Simulation summary

HSEsol run on Ba7B4S13 (C2/c) finished: calculated band gap E_g = 3.3 eV
r2SCAN run on Nb8Tc (I4/mmm) finished: calculated band gap E_g = 0.0 eV
r2SCAN+U run on hollandite TiO2 (I4/m) finished: calculated band gap E_g = 3.1 eV; vs expt.: TiO2 (phase not stated): band gap = 3.01 eV
PBE0 run on CuFeO3 (R-3, No. 148) finished: calculated band gap E_g = 2.5 eV